Simulation summary

Formula, Space group, Method, Result
SnGe5Se5Te, #156, HISS, calculated bandgap energy 0.64 eV
BeAg2SnS4, #121, PBEsol, calculated bandgap energy 0.27 eV
NaBeP, #129, PET-OMat-S+D3(BJ) (machine-learned potential), incompressibility 58 GPa
Na2AuPO4, #121, MACE-MPA-0 (machine-learned potential), average volume per atom 14.2 Å^3/atom